First-principles data

a-Si3N4 surface at coverages of 4.3 nm⁻² for NH2 and 4.3 nm⁻² for NH, surface N atom (bonded to 3 Si; 3.2 Å below the surface's top heavy atom) / r2SCAN+rVV10 (remark: one small patch, and a learned potential made the glass; the surface is metastable, as it has a lower form) / shortest N–Si bond 1.71 Å / length of the longest nitrogen–silicon bond 1.73 Å